{"compound": "Mo(110)(2×1)-O at half-monolayer coverage, threefold-hollow sites", "system": "one impact of a neutral 50 eV Ar atom, at 75° polar incidence onto a 0 K slab, trajectory passing 1.77 Å from O 1.1 Å over the top and 0.94 Å from O 1.1 Å over the top, depths measured from the host's highest atom, positive downward, negative above", "method": "r2SCAN molecular dynamics", "remark": "one trajectory, not a mean", "projectile nearest-neighbour distance after 153.8 fs [angstrom]": 3.63}
{"compound": "rearranged form of amorphous Si3N4 with NH2 and NH", "system": "one impact of a neutral 25 eV He atom, incident along the normal, aimed at a point 0.1 Å from the highest Si atom, on a line that passes 0.60 Å from H 0.7 Å above the top and 0.66 Å from N at the top, slab at 0 K, depths below the host's highest atom, negative above it", "method": "r2SCAN molecular dynamics", "remark": "one trajectory, not a mean; a learned potential made the glass", "projectile nearest-neighbour distance after 0.4 fs [angstrom]": 2.79, "projectile nearest-neighbour distance after 2.2 fs [angstrom]": 2.16, "projectile nearest-neighbour distance after 4.1 fs [angstrom]": 1.54, "projectile nearest-neighbour distance after 6 fs [angstrom]": 1.01, "projectile nearest-neighbour distance after 8.2 fs [angstrom]": 0.88, "projectile nearest-neighbour distance after 8.8 fs [angstrom]": 0.98}